| crystal | system | method | remark | fragmentation energy at 0 K [eV] |
|---|---|---|---|---|
| gas-phase dissociation GeH2Me⁺ → GeH2 + CH3⁺ | - | ωB97M-V//ωB97X-D3(BJ) | not checked against measurements | 4.59 |
| gas-phase fragmentation [AlH(PH3)]⁺ → [AlH]⁺ + PH3 | - | ωB97M-V//ωB97X-D3(BJ) | not checked against measurements | 1.36 |
| the gas-phase dissociation GeCl2(C2H4)⁺ → GeCl2⁺ + C2H4 | - | ωB97M-V//ωB97X-D3(BJ) | not checked against measurements | 1.45 |
| gas-phase dissociation Hf(NMe2)(OEt)⁻ → Hf(OEt) + NMe2⁻ | - | ωB97M-V//ωB97X-D3(BJ) | not checked against measurements; more diffuse functions might bind the anion more | 3.37 |
| the gas-phase dissociation C2F5Cl⁻ (much stretched) → CF2ClCF2 + F⁻ | parent molecule: chloropentafluoroethane | ωB97M-V//ωB97X-D3(BJ) | not checked against measurements | 2.59 |
| GaH(NH2)⁻(g) → GaH(g) + NH2⁻(g) | - | ωB97M-V//ωB97X-D3(BJ) | not checked against measurements | 2.66 |
| the gas-phase dissociation Os(OH)3⁺ → Os(OH)2⁺ + OH | - | ωB97M-V//ωB97X-D3(BJ) | not checked against measurements; includes a large, rough spin-orbit shift; a ground state's spin is unsure | 3.62 |
| gas-phase dissociation GaMe2(CF3)⁻ → GaMe(CF3) + CH3⁻ | - | ωB97M-V//ωB97X-D3(BJ) | not checked against measurements | 3.80 |